Computed values

1. B2 PdMn [Pm-3m]: DFT-PBE magnetic moment 2.2 μB/atom
2. zinc-blende SiGe, (110)-oriented surface, 3.9 Å film, hydrogen-capped: PBE0@PBE computed min. direct gap 3.542 eV
3. Na$_2$FeZnAs$_2$ [P-4m2], neutral point defect V$_{Fe}$, 24-atom cell: DFT-PBEsol (remark: not the ground state) average outward displacement of the defect's nearest neighbors -0.005 Å, maximum host-atom displacement Δr$_{max}$ 0.089 Å
4. Ta$_6$CN$_2$ [P-31m]: DFT-PBE unit cell dimension a 5.343 Å, lattice constant c 4.952 Å
5. AlBN2 [Cm], (010) surface, 4.0 Å film: DFT (r2SCAN) computed E$_g$ 1.5 eV
6. rutile GeO2 [P42/mnm], (100) surface, 11.2 Å film: LAK (remark: doubtful: it includes the strain energy of another functional's geometry) surface energy σ 1.2 J/m²
7. GaB$_5$As$_6$ [Pmm2], neutral point defect V$_{B}$ (site 3 of 3), 24-atom cell, from the pure elements: DFT (LDA) formation enthalpy 2.0 eV
8. Cs$_2$SnClI$_5$ [I4mm]: AM05 cell volume per atom 46 Å3/atom